Calculated properties

r2SCAN+rVV10 run on Sr4Bi2O (I4mm) finished: elastic constant (C11) = 89.2 GPa, elastic constant (C12) = 21.8 GPa, elastic constant (C13) = 23.9 GPa, elastic constant (C33) = 49.8 GPa, elastic constant (C44) = 24.7 GPa, elastic constant (C66) = 36.0 GPa
r2SCAN+rVV10 run on Sr4Pd3Bi8 (P-4m2) finished: width of hyperbolic range = 0.00 eV, mean interband ε2 from 800 to 2500 nm = 28
r2SCAN+rVV10 run on H6 Hf1 K2 O6 (R-3) finished: cohesive energy with spin-orbit coupling = 4.46 eV/atom
DFT (r2SCAN) run on La3 Ni4 Sn2 (C2/m) finished: volume = 21 Å³/atom
DFT (r2SCAN) run on Cu1 Gd1 S1 Te1 (P21/c) finished: nearest neighbours (Cu–S) = 2.28 Å, nearest neighbours (Cu–Te) = 2.60 Å, nearest neighbours (Gd–S) = 2.79 Å
DFT (r2SCAN) run on Co1 Nb1 Ti1 (Cmcm) finished: elastic constant (C11) = 240 GPa, elastic constant (C12) = 128 GPa, elastic constant (C13) = 124 GPa, elastic constant (C22) = 225 GPa, elastic constant (C23) = 132 GPa, elastic constant (C33) = 244 GPa
DFT (r2SCAN) run on Ba3 O6 Sb2 (C2/m) finished: electron mass (at 25° from [101]) = 0.28 m_e, electron mass (along b) = 0.41 m_e, electron mass (at 3° from [10−1]) = 0.74 m_e
DFT (r2SCAN) run on As1 Cu1 Se1 (Pnma) finished: plasma frequency = 1.01 eV, rms Fermi velocity = 3.09 ×10⁵ m/s, resistivity times mean free path = 161 ×10⁻¹⁶ Ω m², lowest plasma frequency = 0.63 eV, highest plasma frequency = 1.39 eV, resistivity times mean free path along best axis = 93.3 ×10⁻¹⁶ Ω m²
DFT (r2SCAN) run on Mg4 Pd1 Zn3 (P4/mmm) finished: field gradient Vzz (Pd) = 1.62 ×10²¹ V/m², field gradient's asymmetry (Pd) = 0.00, quadrupole coupling size (Pd) = 25.9 MHz, highest NQR line (Pd) = 7.76 MHz
hybrid DFT (HSE06) run on LaCdPO (R-3m) finished: calculated band gap = 2.1 eV
DFT (r2SCAN) run on Al1 Au2 Zn2 (Cmc21) finished: interband ε2 (3 eV) = 15, interband ε2 (5 eV) = 4.1
DFT (r2SCAN) run on Ga3 Nb1 Pt12 (P4/mmm) finished: formation energy = -0.5 eV/atom
DFT (r2SCAN) run on MgPdSn (F-43m) finished: states at the Fermi level per eV per atom of its element (Pd 4d) = 0.20, states at the Fermi level per eV per atom of its element (Sn 5s) = 0.058, states at the Fermi level per eV per atom of its element (Sn 5p) = 0.78
DFT (r2SCAN) run on Cr1 Pd1 Pt4 (Pmmm) finished: resistivity times mean free path along worst axis = 11.3 ×10⁻¹⁶ Ω m²
r2SCAN shifted to the HSE06 gap run on O8 Os1 Ra1 Sr2 (P2/m) finished: refractive index at long wavelengths = 2.56, electronic permittivity = 6.53, refractive index at 589 nm = 2.70, birefringence at long wavelengths = 0.135, birefringence at 589 nm = 0.619, onset of direct absorption at 1 per μm = 1.31 eV
DFT (r2SCAN) run on Al2 B28 In1 (P1) finished: plasma frequency = 0.94 eV, rms Fermi velocity = 2.23 ×10⁵ m/s, resistivity times mean free path = 139 ×10⁻¹⁶ Ω m², lowest plasma frequency = 0.64 eV, highest plasma frequency = 1.12 eV, resistivity times mean free path along best axis = 104 ×10⁻¹⁶ Ω m²
DFT (r2SCAN) run on Ag1 C1 Sc1 Y2 (P4/mmm) finished: unscreened plasma energy of free electrons = 2.77 eV, least unscreened plasma energy over polarisations = 2.42 eV, lowest plasmon = 12.52 eV, sunlight absorbed by an opaque piece = 54 %, daylight through a 10 nm film = 35 %, width of hyperbolic range = 0.00 eV
hybrid DFT (HSE06) run on CsNiTiOF5 (Imma) finished: sizes of the largest moments within atomic spheres (Ni) = 1.76 μB
DFT (r2SCAN) run on Ni3RhGe2 (Pmc21) finished: reflectance (450 nm) = 50 %, reflectance (550 nm) = 53 %, reflectance (633 nm) = 54 %, reflectance (650 nm) = 53 %
DFT (r2SCAN) run on CsCl-type ZrRh finished: elastic constant (C11) = 186 GPa, elastic constant (C12) = 170 GPa, elastic constant (C44) = 41.2 GPa
DFT (r2SCAN) run on Al4 Fe3 Ni1 (P2/m) finished: electrons per atom (filled shells, Ni 3d) = 9.0, band centre from the Fermi level (filled shells, Ni 3d) = -2.39 eV, electrons per atom (filled shells, Fe 3d) = 7.0, band centre from the Fermi level (filled shells, Fe 3d) = -2.40 eV, electrons per atom (filled shells, Al 3p) = 2.4, band centre from the Fermi level (filled shells, Al 3p) = -4.27 eV
DFT (r2SCAN) run on Ba5 Ga1 Si2 (I4/mcm) finished: field gradient Vzz (Ga) = -5.34 ×10²¹ V/m², field gradient's asymmetry (Ga) = 0.00, quadrupole coupling size (Ga) = 22.1 MHz, highest NQR line (Ga) = 11.0 MHz, field gradient Vzz (Si) = 1.96 ×10²¹ V/m², field gradient's asymmetry (Si) = 0.09
r2SCAN+rVV10 run on ordered LuOI0.5Cl0.5 (C2/m) finished: nearest neighbours (Lu–O) = 2.18 Å, nearest neighbours (Lu–Cl) = 2.63 Å, nearest neighbours (Lu–I) = 3.30 Å
DFT (r2SCAN) run on Ge2 Nb2 Sc1 Y1 (P4mm) finished: mean Bader basin volume (Y) = 16.5 Å³, mean Bader basin volume (Sc) = 13.2 Å³, mean Bader basin volume (Nb) = 17.7 Å³, mean Bader basin volume (Ge) = 27.9 Å³
DFT (r2SCAN) run on Cu1 Ge1 Pd1 Rh1 (F-43m) finished: colour CIELAB (L*) = 77, colour CIELAB (a*) = -2, colour CIELAB (b*) = 11, colour CIELAB (C*) = 11
hybrid DFT (HSE06) run on Co3Cr(PO4)4 (Pm) finished: calculated least direct gap = 2.43 eV
r2SCAN+rVV10 run on C10H14CuO4 (P21/c) finished: electron effective mass = 47.00 m_e
hybrid DFT (HSE06) run on Bi1 Te3 Y1 (P21/m) finished: calculated band gap = 1.5 eV
r2SCAN+rVV10 run on Ca1 Cs2 S4 Zn2 (C2/m) finished: mean Bader charge (Cs) = 0.80 e, mean Bader charge (Ca) = 1.51 e, mean Bader charge (Zn) = 0.89 e, mean Bader charge (S) = -1.22 e
DFT (r2SCAN) run on Cu1 Si1 Y2 (Amm2) finished: formation energy = -0.6 eV/atom
r2SCAN+rVV10 run on ordered SrSn0.5Ge0.5Te2 (P2/m) finished: energy above hull = 102 meV/atom, cohesive energy = 3.69 eV/atom, density = 5.45 g/cm³, formation energy with spin-orbit coupling = -0.996 eV/atom
DFT (r2SCAN) run on YZrAs (P4/nmm) finished: colour CIELAB (L*) = 69, colour CIELAB (a*) = 1, colour CIELAB (b*) = -1, colour CIELAB (C*) = 1